Simulation summary

Calculations on a Ga atom (neighbours O at 1.83, 1.84, 1.85, 1.99 and 2.08 Å; nearest metal Ga at 2.86 Å) in amorphous In-Ga-Zn oxide (In:Ga:Zn = 1:2:1) (defect-free, quenched sample 6) with LAK ΔSCF on r2SCAN geometries (remark: not checked against measurements; a learned potential made the glass) yield a ΔE_B(Ga 2p) with respect to the pristine-film Ga average of -0.32 eV.